First-principles data

optB88-vdW//r2SCAN+rVV10 run on amorphous SiO2 surface with an OH density of 4.1 nm⁻², reaction O-H* + Ru(EtCp)2 → O-Ru(EtCp)* + EtCpH (Ru(EtCp)2 = bis(ethylcyclopentadienyl)ruthenium) at a full inhibitor layer of CF3COOH (bound by CF3COOH + OH* → C2O2F3* + H2O; 3.4 per nm²), less one molecule per cell,, supercell area of 1.45 nm² (remark: not checked against measurements; an unconfirmed saddle; one patch of a glass that a learned potential made; the slab has a lower form) finished: apparent barrier (transition state vs. separated reactants) = 1.33 eV, E_TS − E_IS, with the adsorbed state as initial state (IS) = 2.47 eV
rev-vdW-DF2 run on the reaction CH3CCH2* → CH3CCH* + H* on Mo(110) (remark: not checked against measurements) finished: surface reaction energy ΔE, each adsorbate in its own cell = -1.18 eV
ωB97M-V//ωB97X-D3(BJ) run on gaseous IrF2, name: iridium difluoride (remark: not checked against measurements; includes a large, rough spin-orbit shift) finished: vertical electron affinity (VEA) = 2.42 eV, vertical electron detachment energy of the anion = 2.57 eV
RPBE on rescaled r2SCAN geometries run on Ta (Im-3m, #229), free-standing [100] nanowire (d = 1.52 nm), 33 atoms/cell (remark: a slightly lower magnetic state may exist) finished: N(E_F) = 1.31 states/(eV atom)
r2SCAN run on non-polar orthorhombic (Pbcn) Hf0.5Zr0.5O2 with Ce on 6.25% of the cation sites, clamped to the polar phase's (001) plane at 0% biaxial strain, in its own lowest orientation, one quasi-random Hf15Zr15Ce2O64 cell (remark: not checked against measurements) finished: energy above the polar Pca2_1 film = 62.4 meV per formula unit
r2SCAN run on TaN (P-6m2, #187), WC-type, (0001)[1-100] shear, other stress components relaxed finished: strain along the plane normal under 1.4% shear = 0.0 %, strain along the plane normal under 3.5% shear = 0.1 %, strain along the plane normal under 7% shear = 0.2 %, strain along the plane normal under 10.5% shear = 0.5 %, strain along the plane normal under 14% shear = 0.9 %, strain along the plane normal under 15.9% shear = 1.1 %
r2SCAN run on baddeleyite-type HfO2, substitutional Mo impurity at the Hf site, M_tot = 2 μ_B at q = 0, M_tot = 3 μ_B at q = -1 finished: configuration coordinate displacement ΔQ for the 0/-1 transition = 2.98 amu^½ Å, maximum displacement of any atom between the q = 0 and q = -1 geometries = 0.28 Å
r2SCAN + T-matrix and Boltzmann transport run on β-Si3N4 (P63/m), Ga on Si's site, charge -1, no free-carrier scattering, 1e20 defects/cm³ (remark: this method missed its lab check on dopants that give free carriers; the defect's scattering is probably a little low; this method makes the pure crystal's conductivity far too high) finished: phonon thermal conductivity normal to the c-axis at 300 K = 74.2 W/mK, κ_L ∥ c at 300 K = 133 W/mK